crystal, space group, case, theory, remark, result
AlGa5N5As, P3m1, -, r²SCAN+rVV10, -, volume 12.8 Å³/atom
tetragonal Ga5P2AsSb2, I-4m2, "-3% (001) biaxial strain, out-of-plane dimension fixed", DFT (PBEsol), -, average electron effective mass 0.09 m₀
rhombohedral thallium hexafluoroantimonate, R-3m, relaxed from R-3m, DFT-LDA, -, bulk modulus 37 GPa
trigonal Zn3Ga3Si2TaO14, P321, keeping the Zn3Al3Si2TaO14 lattice, DFT (PBEsol), -, average electron effective mass 0.34 m₀
Ti7AlN2, Fm-3m, -, r2SCAN meta-GGA, -, D(E) averaged from about 0.2 eV below to about 0.2 eV above EF 0.997 states/eV per atom; isotropic shear modulus μ (Hill approximation) 76.79 GPa; modulus of elasticity (Hill average) 200.5 GPa; elastic constant C11 265.6 GPa; elastic constant C12 124.8 GPa; elastic constant C44 81.37 GPa
TiCo2CuAlGa, Pmm2, Pmm2 order with 0% unlike pairs, PET-OMat-S (machine-learned potential), -, formation energy -0.35 eV atom⁻¹
orthorhombic NiZn2O4, Imma, (010)-plane biaxial strain: -0.75%, DFT (PBEsol), -, "ΔE vs. the undeformed cell 1.347 meV per atom; average in-plane normal stress (+ tensile, − compressive) -2.167 GPa"
rhombohedral PbZn4Te5, R-3m, -, r2SCAN meta-GGA, doubtful, D(E) averaged from about 0.2 eV below to about 0.2 eV above EF 0.243 states/eV per atom
cubic RuNiPtAl, F-43m, -, r2SCAN meta-GGA, -, D(E) averaged from about 0.2 eV below to about 0.2 eV above EF 1.459 states/eV per atom; mean magnitude of the group velocity on the Fermi surface 1.592 10⁵ m/s
trigonal W2CrTe4Se2, P3m1, FM, r2SCAN meta-GGA, -, D(E) averaged from about 0.4 eV below to about 0.4 eV above EF 0.380 states/eV per atom; spin polarisation of the electronic states near the Fermi level 37.09 %; largest atomic spin magnetic moment 2.841 μ_B
In2STe2, P2/m, -, HSE06+D3(BJ), -, D(E) averaged from about 0.2 eV below to about 0.2 eV above EF 0.220 states/eV per atom
FeNb2S6, Cm, -, r²SCAN+D3(BJ), -, computed energy gap 1.25 eV
MnPSiO, Pmc21, -, DFT (PBEsol), -, D(E) averaged from about 0.2 eV below to about 0.2 eV above EF 0.331 states/eV per atom; spin polarisation of the electronic states near the Fermi level -39.14 %; largest atomic spin magnetic moment 3.355 μ_B
trigonal VSeTe, P-3m1, -, rev-vdW-DF2, -, D(E) averaged from about 0.4 eV below to about 0.4 eV above EF 0.656 states/eV per atom; spin polarisation of the electronic states near the Fermi level -18.16 %; largest atomic spin magnetic moment 0.839 μ_B
C4H5N2O3P, P21/c, at 2 GPa, r²SCAN+D3(BJ), -, longest N–X distance (X = first-shell neighbor) 1.342 Å; volumetric change -11.97 %
monoclinic OsHBr2Cl4, C2/m, (100)-plane biaxial strain: -3%, r²SCAN+D3(BJ), -, volume 23.4 Å³/atom